DFT results

At the r2SCAN+rVV10 level, the reaction O-Hf(NEtMe)3* + H2O → O-Hf(NEtMe)2(OH)* + HNEtMe (co-reactant's ligand exchange; following O-H* + Hf(NEtMe)4 → O-Hf(NEtMe)3* + HNEtMe; the grafted Hf is bonded to two O and one OH of the surface) on hydroxylated monoclinic ZrO2(001) surface with a bridging OH density of 7.5 nm⁻² (1.07 nm² cell) shows a Bader charge of the reacting Hf atom at the transition state of 2.61 e, a Bader charge of the reacting N atom at the transition state of -1.24 e, a Bader charge of the reacting O atom at the transition state of -1.23 e and a Bader charge of the reacting H atom at the transition state of 0.60 e.
According to r2SCAN-D4//ωB97X-D3(BJ), Br-atom loss on electron ionization of gaseous WClBr2 (products: WClBr⁺ + Br + 2 e⁻) (remark: not checked against measurements) has a thermochemical threshold energy at 0 K of 11.73 eV.
According to PBEsol + defect scattering theory, Mo on Al's site in Al5Mo [R-3c] (the 18e Al site) (remark: not checked against measurements) has a residual resistivity in the dilute limit (averaged over directions) of 98.7 μΩ cm per at.%.
According to PBEsol + Landauer transport, the interface between hcp Ru(0001) and fcc Ir(111) (listed from the bottom up, strained by up to 0.3%, close-packed rows parallel) (remark: the same calculation in r2SCAN missed its lab check; an idealized interface) has a specific resistance of 0.305 fΩ m², a mean electron reflection probability (incident from the lower Ru) of 30.4 %, a mean electron reflection probability (incident from the upper Ir) of 39.6 % and a Landauer conductance per area of 1.147 ×10¹⁵ S/m².
At the DFT (r2SCAN) level, an O atom (bonded to 1 In, 1 Ga and 1 Zn; 3.79 Å from the defect) at interstitial H (charge -1; as a hydroxyl; nearest metals Zn at 2.5 Å, In at 2.6 Å, Zn at 2.6 Å, Zn at 2.9 Å and Zn at 3.0 Å) in amorphous multicomponent oxide with In, Ga and Zn cations in a mole ratio of 1:1:2 (remark: such values missed their lab check; a learned potential made the glass; it may ionize in a larger cell; metals trap two of the electrons, and in HSE06 such forms are almost never as stable as charge +1; includes a lasting rearrangement of the glass; the sign means little, as η is near 1) shows a quadrupole coupling C_Q of ¹⁷O of 2.71 MHz and a field-gradient asymmetry η of 0.96.
According to B2GP-PLYP-D3(BJ)//ωB97X-D3(BJ), ZnHF → ZnF + H (gas phase) (remark: not checked against measurements) has a bond dissociation energy at 0 K of 3.35 eV.
According to PBE0-D3(BJ)/SMD//B3LYP-D4 with no outer waters, the solution-phase exchange [VO2(OH)2]⁻ + C3H4O4 ⇄ [VO2(C3H2O4)(H2O)]⁻ + H2O (solvent: water) (ligand, in any protonation state: malonate) (remark: not checked against measurements, and ωB97M-V/SMD's mean absolute error on binding constants is 8.1 log units) has a log10 of the equilibrium constant at 25 °C of 1.5.
At the PBE0-D3(BJ)//ωB97X-D3(BJ) level, dissociative electron capture by gaseous BF2Br to give BFBr⁻ and atomic fluorine (remark: not checked against measurements) shows a thermochemical threshold energy at 0 K of 5.55 eV.
According to r2SCAN+rVV10//rev-vdW-DF2, the reaction CCCHCO* → CCHCC* + O* on Cu(111) (remark: not checked against measurements) has a reaction energy (each species adsorbed separately) of 0.86 eV.
According to rev-vdW-DF2, the reaction Mo((CH3)3CN)2(NH)* → Mo((CH3)3CN)(NH)* + (CH3)3CN* on Mo/N-terminated β-Mo2N(001) (remark: this method puts whole depositions too far uphill; the program warned about an electronic state) has a reaction energy (each species adsorbed separately) of -0.08 eV.
According to DFT (r2SCAN), a Ga atom (bonded to 4 O at 1.81 to 1.86 Å) in amorphous multicomponent oxide with In, Ga and Zn cations in a mole ratio of 3:2:1 (defect-free, quenched sample 1) (remark: such values missed their lab check; a learned potential made the glass) has a quadrupole coupling C_Q of ⁷¹Ga of 11.6 MHz and a field-gradient asymmetry η of 0.84.
According to ωB97X-D3(BJ), an intermediate of the gas-phase ligand exchange RhCl(PF3)2 + AlH3 → RhH(PF3)2 + AlH2Cl (singlet, with both the old and the new bonds) has an entropy at 298 K and 1 bar relative to the separated reactants of -152.7 J/(mol K), a Rh-Al distance (additional bond between the two reactants) of 2.72 Å, a Rh-Al Mayer bond order (additional bond between the two reactants) of 0.29 and a total Hirshfeld charge on the first reactant's atoms of 0.08 e.
According to rev-vdW-DF2, H atom adsorbed on the Co(0001) surface has a shortest bond from adsorbate H to surface Co of 1.74 Å.
At the hybrid DFT (HSE06) level, interstitial C in cubic Y2O3 [Ia-3] (remark: a lower state may be missing; this method missed its lab check) shows a highest stable charge of 4 e and a lowest stable charge of -2 e.
According to r2SCAN+rVV10, EtOH adsorbed on θ-TaN(0001), with a full layer of NH in the places of the next N (coverage 1.12 per nm², intact) (remark: an idealized termination) has a shortest hydrogen bond (O-H···N, from the adsorbate's H to the acceptor) of 2.32 Å, a largest change in O-H bond length on adsorption of 0.011 Å and a largest change in C-C bond length on adsorption of 0.010 Å.
At the ωB97M-V//ωB97X-D3(BJ) level, gaseous Zr(OtBu)4 (name: tetrakis(tert-butoxo)zirconium) (remark: not checked against measurements; the ion is at best metastable) shows an adiabatic electron affinity of -0.41 eV and an anion vertical detachment energy of 1.27 eV.
At the DFT (r2SCAN) level, an O atom (of a hydroxyl; neighbours Ga at 1.97 Å (which has 5 O), Ga at 1.99 Å (5 O), Zn at 2.37 Å (5 O); H at 0.990 Å; 0.99 Å from the defect) at interstitial H (charge +1; as a hydroxyl; nearest metals Ga at 2.3 Å, Ga at 2.5 Å, Ga at 2.5 Å, In at 2.6 Å and Zn at 3.0 Å) in amorphous multicomponent oxide with In, Ga and Zn cations in a mole ratio of 2:2:1 (remark: such values missed their lab check; a learned potential made the glass) shows a quadrupole coupling C_Q of ¹⁷O of -5.05 MHz and a field-gradient asymmetry η of 0.41.
According to HSE06 on r2SCAN+rVV10 geometries, a 4-layer MoSe2 slab with the stacking sequence AbA BcB CbC BaB (sites lettered from the bottom, anions in capitals) (remark: not checked against measurements) has a valence band maximum relative to the vacuum above (at Γ) of -5.494 eV, a share of the valence band maximum on layer 1 from the bottom of 7 %, a share of the valence band maximum on layer 2 from the bottom of 35 %, a share of the valence band maximum on layer 3 from the bottom of 44 %, a share of the valence band maximum on layer 4 from the bottom of 14 % and a conduction band minimum relative to the vacuum above (at 0.56 of the way from Γ to K) of -3.953 eV.
At the RPBE//r2SCAN+rVV10 level, SnO2(110) (rutile, fluorinated, 4.7 terminal + 4.7 bridging F per nm²) after 1:2 replacement of O by F at 4.7 O sites per nm² (1.29 nm² cell) (remark: a rebuilt layer, which a real surface needn't reach; sensitive to the slab's thickness) shows a shift of the vacuum level from the unmodified surface (against the potential deep in the slab) of 0.68 eV.
According to r2SCAN+rVV10, La-doped layered hexagonal AlN (8.33% of cation sites, layers held flat) (clamped to the wurtzite phase's (0001) plane at -1% biaxial strain, one quasi-random Al44La4N48 cell) (remark: the same calculation in HSE06 missed its lab check) has a calculated band gap (counting any defect levels) of 3.14 eV.
According to DFT (r2SCAN), a Ga atom (with a share of the trapped electrons; neighbours O at 1.87, 1.88 and 1.93 Å; nearest metal In at 2.95 Å; 3.69 Å from the defect) at interstitial H (charge -1; as a hydroxyl; nearest metals Ga at 2.2 Å, Ga at 2.5 Å, Ga at 2.7 Å, Zn at 2.8 Å and In at 3.0 Å) in am-InGaZnO4 (remark: not checked against measurements; a learned potential made the glass; metals trap two of the electrons, and in HSE06 such forms are almost never as stable as charge +1; includes a lasting rearrangement of the glass; without the cell's charged background, about 0.2 eV higher per unit of positive charge; with the core hole its sign may differ) has an initial-state Ga 1s binding-energy shift (relative to its element's mean in the defect-free film) of 0.03 eV and an initial-state Ga 1s binding-energy shift (relative to the same atom without the defect) of 0.59 eV.
According to r2SCAN+rVV10 with HSE06 band edges, the tantalum interstitial in CdI2-type HfS2 (with chemical potentials relative to the elements of 0 eV for Ta) (remark: a lower state may be missing; not checked against measurements) has a formation energy with Fermi level at valence band top (charge +3) of -3.39 eV, a formation energy with Fermi level at valence band top (charge +2) of -2.30 eV, a formation energy with Fermi level at valence band top (charge +1) of -0.95 eV, a formation energy with Fermi level at valence band top (charge 0) of 0.89 eV and a formation energy with Fermi level in mid gap of -0.61 eV.
At the LAK on r2SCAN geometries level, an O atom (neighbours Ga at 1.90 Å (which has 3 O), Zn at 2.00 Å (4 O), Zn at 2.04 Å (5 O), Zn at 2.04 Å (4 O); 2.76 Å from the defect) at an O vacancy (charge +1; the missing O was bonded to 1 Ga and 3 Zn; nearest metals Ga at 1.6 Å, Zn at 2.0 Å, Zn at 2.0 Å, Zn at 2.6 Å and Zn at 3.5 Å) in amorphous multicomponent oxide with In, Ga and Zn cations in a mole ratio of 1:3:6 (remark: not checked against measurements; a learned potential made the glass; this form is never the stable one in HSE06) shows an isotropic ¹⁷O hyperfine coupling of -45.9 MHz, a principal ¹⁷O hyperfine value (smallest in size) of -36.4 MHz, a principal ¹⁷O hyperfine value (middle in size) of -36.7 MHz and a principal ¹⁷O hyperfine value (largest in size) of -64.6 MHz.
At the hybrid DFT (HSE06) level, a Si dangling bond (backed by two Si and one O) with P in place of the Si near the interface of HfO2 on Si(001) (0.5 Å into the Si from interface 1, the upper (001) face of Si against HfO2) (remark: one site in one model; not checked against measurements) shows a passivation reaction energy (negative if exothermic) exchanging atoms with black P and Si (Fermi level at mid-gap of Si) of -0.31 eV.